Simulation summary

Calculations on NaMgCo2F8 [Cmmm] with DFT-HSE06 yield a theoretical band gap of 0.57 eV.

With r²SCAN+rVV10, we obtain for C5H3BrOS [P21/c, No. 14] a theoretical band gap of 2.69 eV.